PET-OMAD-S (machine-learned potential) predicts that BaNa2GeSSe3 [Cmc21] has a polycrystalline transverse sound velocity of 1.853 km/s and an elastic Debye temperature θD of 206.9 K.
PET-OMAD-S (machine-learned potential) gives Hg2Cd2S2TeSe [Cm] (Cm ordering) a polycrystalline transverse sound velocity of 1.454 km/s and an elastic Debye temperature θD of 160.7 K.
MACE-MPA-0 (machine-learned potential) predicts that RbAg2AuS2 [C2/c] has a polycrystalline transverse sound velocity of 0.942 km/s and an elastic Debye temperature θD of 100.1 K.
DFT-PBEsol predicts that VNi6Ge6 [P6/mmm] (on the lattice of HfNi6Ge6) has a polycrystalline transverse sound velocity of 2.918 km/s and an elastic Debye temperature θD of 411.7 K.
PET-MAD-S 1.6 (machine-learned potential) gives BaSrMg2Ag2 [Cmcm] a polycrystalline transverse sound velocity of 1.806 km/s and an elastic Debye temperature θD of 193.5 K.
HSE12s gives ScAgAlSn [Pmmm] a polycrystalline transverse sound velocity of 2.670 km/s and an elastic Debye temperature θD of 327.8 K.
DFT-PBEsol predicts that CsHg [Pm-3m] has a polycrystalline transverse sound velocity of 0.825 km/s and an elastic Debye temperature θD of 78.20 K.
DFT-PBEsol predicts that GaSiP [R3m] has a polycrystalline transverse sound velocity of 3.946 km/s and an elastic Debye temperature θD of 479.2 K.
MACE-MPA-0 (machine-learned potential) predicts that CdHg3MgSe5 [C222] has a polycrystalline transverse sound velocity of 1.468 km/s and an elastic Debye temperature θD of 157.8 K.
SevenNet-0 (machine-learned potential) predicts that CaCoNiSi2 [I-4] has a polycrystalline transverse sound velocity of 3.016 km/s and an elastic Debye temperature θD of 406.5 K.
DFT-PBEsol gives Fe2Ni9Pb [P4/mmm] a polycrystalline transverse sound velocity of 2.879 km/s and an elastic Debye temperature θD of 425.1 K.
DFT-PBEsol predicts that CdAuF5 [P-1] has a polycrystalline transverse sound velocity of 1.436 km/s and an elastic Debye temperature θD of 186.9 K.
rVV10 gives PdSe2 [Pa-3] a polycrystalline transverse sound velocity of 1.569 km/s and an elastic Debye temperature θD of 191.1 K.
DFT-PBEsol predicts that AlPb2TaO6 [Fm-3m] has a polycrystalline transverse sound velocity of 3.128 km/s and an elastic Debye temperature θD of 453.2 K.
PET-OMat-S (machine-learned potential) gives Ba4SbTe2I [P2] a polycrystalline transverse sound velocity of 1.701 km/s and an elastic Debye temperature θD of 157.6 K.
DFT (r2SCAN) gives Fe7Pd [I4/mmm] a polycrystalline transverse sound velocity of 2.938 km/s and an elastic Debye temperature θD of 424.7 K.